DFT results

N_O in amorphous In-Ga-Zn-O (In:Ga:Zn = 3:1:1), at an O site originally bonded to Zn at 1.92 Å, In at 2.06 Å, In at 2.08 Å
functional: DD-PBE0
remark: a learned potential made the glass; not checked against measurements, and a related check on crystals missed; one site in one model; includes a lasting rearrangement of the glass
Ec − ε(+/−): 0.79 eV
ε(+/−) − Ev: 2.14 eV

bixbyite indium(III) oxide [Ia-3, no. 206], Zn_In-Zn_In complex, charge -1, spin 1/2, on the In site with 6 O at a mean 2.18 Å and the In site with 6 O at a mean 2.19 Å, about C1 symmetry, nucleus: O with 3 In at 2.15 to 2.21 Å and 1 Zn at 2.25 Å, 2.53 Å from the atom with the most spin
functional: DFT-HSE06
remark: this charge is never the stable one
smallest-magnitude principal value of the ¹⁷O hyperfine tensor: -1.58 MHz
principal component of A(¹⁷O) with the second-largest magnitude: -2.11 MHz
¹⁷O A-tensor eigenvalue of largest magnitude: -92.9 MHz
core spin-polarisation contribution to A_iso(¹⁷O): 26.3 MHz